{"formula": "Y₅PdTe₄", "sg": "No. 87", "xc": "PET-MAD-S 1.6 (machine-learned potential)", "energy of formation [eV per atom]": -1.41}
{"formula": "Ta8Pd", "sg": "I4/mmm", "xc": "PBEsol", "remark": "without LO-TO splitting", "top optical phonon [cm⁻¹]": 177}
{"formula": "Mg₂SeI₂", "case": "tellurium substitutional on selenium (TeSe) in a sheet, 1 in 7", "xc": "MACE-MPA-0 (machine-learned potential)", "substitution energy [eV]": 0.81}
{"formula": "NbCrTe₅", "sg": "No. 11", "case": "(010) facet, 5.7 Å film", "xc": "HSE06", "remark": "doubtful: it includes the strain energy of another functional's geometry", "surface energy [J/m²]": 0.54}
{"formula": "Hf₂Au₃Cu", "case": "(110) slab, about 7 Å thick", "xc": "WC", "density of states within about 0.2 eV of the Fermi level [states/eV per atom]": 0.527}
{"formula": "NaCuBrI", "sg": "No. 156", "case": "(112̄0) facet, 8.7 Å film", "xc": "BEEF-vdW", "electron affinity [eV]": 3.05}
{"formula": "ScSb₃Se₄Te₂", "sg": "No. 1", "case": "neutral antimony vacancy (VSb) (site 2 of 3), 30-atom cell", "xc": "r2SCAN+D3(BJ)", "theoretical widest gap near the Fermi level [eV]": 0.956, "theoretical gap between filled and empty levels [eV]": 0.000}
{"formula": "AuCu2Sn4", "sg": "R-3m", "case": "(0001) surface, 8.9 Å film", "xc": "optB88-vdW", "remark": "doubtful: it includes the strain energy of another functional's geometry", "surface energy [J/m²]": 0.75}